DFT results

When the (11$\bar{2}$0) face of trigonal Ge$_{7}$C (space group P3m1) (9.5 Å film) is calculated with PBEsol, the mean distance to the nearest neighbour is 2.270 Å, the distance between the film's outermost nuclei is 8.658 Å and the shortest distance between two atoms is 1.880 Å.
We ran PBE on a neutral As vacancy in In3NPAs (space group P3m1) (24-atom cell) and found that its density of states within about 0.4 eV of the Fermi level is 0.174 states/eV per atom.
When the (0 0 1) face of α-CrSr$_{2}$O$_{4}$ (6.4 Å film) is calculated with r²SCAN, the density of states within about 0.2 eV of the Fermi level is 0.490 states/eV per atom, the spin polarisation near the Fermi level is 100 % and the largest spin moment on one atom is 1.988 μB.
We ran LDA on the (0 1 0) face of marcasite-type osmium diphosphide (17.7 Å film) (remark: doubtful: it includes the strain energy of another functional's geometry) and found that its surface energy is 2.29 J/m2.
We ran PBEsol on a (0001) film of Sb (about 7 Å thick, with Bi for the outermost Sb) and found that its mean distance to the nearest neighbour is 2.962 Å, its height between the outermost atoms is 5.373 Å and its distance from a replaced site to the nearest atom of the rest of the film is 2.962 Å.
When the (0 1 0) face of M'-yttrium tantalate (16.3 Å film) is calculated with AM05 (remark: doubtful: it includes the strain energy of another functional's geometry), the surface energy is 0.70 J/m2.
When monoclinic MoWS$_{3}$Se (space group Cm) is calculated with PBE0@PBE, the computed smallest direct gap is 2.740 eV.
We ran PBE on the (0001) face of trigonal AuMg$_{3}$ (space group P$\bar{3}$c1) (8.6 Å film) and found that its density of states within about 0.2 eV of the Fermi level is 0.287 states/eV per atom.